Simulation summary

1. cubic Y2O3, Ge_Y, charge 0, spin 1/2, on the Y site with 6 O at a mean 2.28 Å, about C3 symmetry, nucleus: Y with 6 O at 2.24 to 2.35 Å, 3.79 Å from the atom with the most spin, mean of 3 alike: PBEsol on HSE06 geometries (remark: this charge is never the stable one; the isotropic part lacks core polarization) isotropic ⁸⁹Y hyperfine coupling a -6.79 MHz, axial ⁸⁹Y hyperfine coupling b (A∥ = a + 2b) -0.69 MHz
2. initially clean Cu(100) surface with Cl at a coverage of 7.9 × 10¹⁴ cm⁻², recoil ejection of Cu from the surface, kick along the outward normal to the Cu atom, which has 8 Cu-Cu and 2 Cu-Cl bonds to the surface and lies 1.66 Å below the highest atom, 1.01 nm² cell at 0 K, one trajectory after a recoil of 6.237 eV, the departing fragment being the kicked atoms with any ligands that hung on them, less any that have broken away: r2SCAN molecular dynamics rise of the departing fragment (at 13.53 fs) 0.58 Å, rise of the departing fragment (at 24.96 fs) 1.02 Å, rise of the departing fragment (at 40.33 fs) 1.56 Å, rise of the departing fragment (at 53.88 fs) 2.01 Å, rise of the departing fragment (at 70.95 fs) 2.54 Å, rise of the departing fragment (at 89.69 fs) 3.08 Å
3. a-Ga-Sn-O (Ga:Sn = 1:1) containing an H_i defect, 11 electron-trapping sites sampled, Fermi level at the CBM: HSE06 (relaxed in HSE06) (remark: a learned potential made the glass; not checked against measurements) share of sites whose stable charge is +1 91 %, share of sites whose stable charge is -1 9 %
4. Al2O3/Al0.25Ga0.75N(0001), Ga atom (bonded to 1 O at 1.85 Å and 2 N at 1.89 Å; 2.3 Å from the defect's centre; 0.8 Å into the Al0.25Ga0.75N from the interface at the Ga face (0001) of Al0.25Ga0.75N) at an N vacancy with added F (charge +2; 1.4 Å into the Al0.25Ga0.75N from the interface at the Ga face (0001) of Al0.25Ga0.75N) in a stack: HSE06 (remark: one small model of the interface; the glass has partly ordered) intrinsic-atomic-orbital (IAO) charge of Ga (ground state) 1.01 e
5. a-InZnO (In:Zn = 1:2), Zn atom (bonded to 4 O; 2.75 Å from the defect) at an O vacancy (charge +2; the missing O was bonded to 1 In and 3 Zn; nearest metals Zn at 2.3 Å, In at 2.4 Å, Zn at 2.8 Å, Zn at 2.9 Å and Zn at 3.0 Å): LAK on r2SCAN geometries (remark: such values missed their lab check; a learned potential made the glass) quadrupole coupling C_Q of ⁶⁷Zn 43.4 MHz
6. elementary step SiH3CH3* → SiH2CH3* + H* on the Si termination of Mo3Si(110) at 7.4 nm⁻² Br precoverage, A = 1.35 nm²: rev-vdW-DF2 (remark: this method missed its lab check on clean surfaces' barriers; the layer rearranges into a higher form than its reference, and a lower one may exist) activation barrier from the adsorbed reactant 0.94 eV, reverse activation barrier from the separately adsorbed products 0.66 eV, energy of the transition state relative to the gas-phase reactant 0.71 eV
7. rock-salt PbSe [Fm-3m], interstitial Al: HSE06 + a hydrogenic model with r2SCAN's band mass (remark: a lower state may be missing; spin-orbit coupling matters here, and is left out; this method missed its lab check) transition level above valence band (+3/+2) 0.72 eV, transition level below conduction band (+3/+2) 0.00 eV, transition level above valence band (+2/+1) 0.72 eV, transition level below conduction band (+2/+1) 0.00 eV, transition level above valence band (+1/0) 0.72 eV, transition level below conduction band (+1/0) 0.00 eV
8. 4H-SiC(0001) with one H adatom on each top-layer Si, reaction Si-H* + AlMe3 → Si-AlMe2* + CH4 (ligand exchange on a hydrogen-ended surface), simulation cell of area 0.98 nm²: transition-state theory on r2SCAN+rVV10 (remark: not checked against measurements; on the hexagonally stacked one of this polytype's two terraces) log10 of the rate of crossing the barrier in s⁻¹ (from the gas at 1 Torr, per free site, 100 °C) -17.1, log10 of the rate of crossing the barrier in s⁻¹ (from the gas at 1 Torr, per free site, 200 °C) -13.6, log10 of the rate of crossing the barrier in s⁻¹ (from the gas at 1 Torr, per free site, 300 °C) -11.3, log10 of the rate of crossing the barrier in s⁻¹ (from the gas at 1 Torr, per free site, 400 °C) -9.6, log10 of the rate constant of crossing the barrier in s⁻¹ (from the adsorbed state, 100 °C) -9.4, log10 of the rate constant of crossing the barrier in s⁻¹ (from the adsorbed state, 200 °C) -5.0